SrHfSb₂O₈ [P3̄], in the unit cell of SrHfP₂O₈ by DFT-HSE06 → calculated smallest direct gap 4.028 eV, median energy of the optical transitions 9.805 eV
alpha-gadolinium by DFT-HSE06 → calculated band gap 0.00 eV [observed: band gap 0 eV (α, a metal, no gap)]